Calculated properties

optB88-vdW//rev-vdW-DF2 predicts that an adlayer of CN on Al/Cu-terminated η2-CuAl(001) (axes b < c < a) (cell cross-section 1.23 nm^2) (remark: not checked against measurements; the surface itself rearranges; may be far too high, as forms that rebuild the surface were set aside) has an adlayer formation energy per adsorbate at 9.7 nm⁻², from CH4(g), NH3(g) and H2(g) of 2.42 eV. r2SCAN+rVV10//rev-vdW-DF2 predicts that an adlayer of Cp on Rh(100) (1.82 nm² cell) (remark: not checked against measurements; at best metastable in rev-vdW-DF2; a forced packing, past saturation) has a mean reaction energy per adsorbate for forming the adlayer from CH4(g) and H2(g), at 4.4 nm⁻² of 5.08 eV. r2SCAN+rVV10//rev-vdW-DF2 gives the atomic-F-covered Al-terminated D023-ZrAl3(110) surface (cell cross-section 1.47 nm^2) (remark: not checked against measurements; lies above a mixture of thinner and denser layers in rev-vdW-DF2) a mean reaction energy per adsorbate for forming the adlayer from F2(g), at 4.1 nm⁻² of -4.62 eV and a mean reaction energy per adsorbate for forming the adlayer from F2(g), at 6.1 nm⁻² of -4.58 eV. rev-vdW-DF2 predicts that adsorbed layer of B atoms on Ir(100) (cell cross-section 1.19 nm^2) has a mean reaction energy per adsorbate for forming the adlayer from BH3(g) and H2(g), at 0.8 nm⁻² of -2.45 eV, a mean reaction energy per adsorbate for forming the adlayer from BH3(g) and H2(g), at 2.5 nm⁻² of -2.45 eV, a mean reaction energy per adsorbate for forming the adlayer from BH3(g) and H2(g), at 5.0 nm⁻² of -2.44 eV and a mean reaction energy per adsorbate for forming the adlayer from BH3(g) and H2(g), at 7.6 nm⁻² of -2.32 eV.